With PBEsol on HSE06 geometries, we obtain for a substitutional La impurity at the Hf site neighboring a substitutional W impurity at the Hf site in ordered Hf0.5Zr0.5O2 (Pc, #7) (polar orthorhombic phase, Hf and Zr in alternate (001) planes, charge -2, spin 3/2, about C1 symmetry, nucleus: Zr with 7 O at 2.05 to 2.31 Å, 3.46 Å from the atom with the most spin) (remark: hardly checked against measurements for such a metal; the isotropic part lacks core polarization) an axial ⁹¹Zr hyperfine coupling b (A∥ = a + 2b) of -0.51 MHz.
With PBEsol on HSE06 geometries, we obtain for a substitutional Nb impurity at the Zr site neighboring an O self-interstitial in monoclinic ZrO2 (charge 0, spin 1/2, about C1 symmetry, nucleus: Zr with 8 O at 2.05 to 2.38 Å, 2.19 Å from the atom with the most spin) (remark: this charge is never the stable one; the isotropic part lacks core polarization) an axial ⁹¹Zr hyperfine coupling b (A∥ = a + 2b) of 0.34 MHz.
Calculations on a substitutional Zn impurity at the Ga site neighboring a substitutional Zr impurity at the Ga site in monoclinic Ga2O3 (charge +1, spin 1/2, on the Ga site with 4 O at a mean 1.84 Å and the Ga site with 6 O at a mean 2.00 Å, about C1 symmetry, nucleus: Zr with 6 O at 1.97 to 2.21 Å, part of the defect, 4.67 Å from the atom with the most spin) with DD-PBE0 on HSE06 geometries (remark: the isotropic part lacks core polarization) yield an axial ⁹¹Zr hyperfine coupling b (A∥ = a + 2b) of -0.11 MHz.
With r2SCAN on HSE06 geometries, we obtain for a substitutional Zr impurity at the Al site neighboring H at an interstitial site in AlN (charge -1, spin 1/2, about Cs symmetry, nucleus: Zr with 1 H at 1.85 Å and 5 N at 2.09 to 2.81 Å, part of the defect and with the most spin) (remark: hardly checked against measurements for such a metal; the orbital term is left out, and may be large; the isotropic part lacks core polarization; in a test radical the isotropic part was over 25% off the all-electron value) an axial ⁹¹Zr hyperfine coupling b (A∥ = a + 2b) of -12.5 MHz.
Calculations on Y on Zr's site next to interstitial H in ZrSiO4 (I41/amd) (charge -1, spin 1/2, about C1 symmetry, nucleus: Zr with 8 O at 2.16 to 2.35 Å and 1 H at 2.55 Å, with the most spin) with PBEsol on HSE06 geometries (remark: hardly checked against measurements for such a metal; this charge is never the stable one; the orbital term is left out, and may be large; the isotropic part lacks core polarization) yield an axial ⁹¹Zr hyperfine coupling b (A∥ = a + 2b) of 20.1 MHz.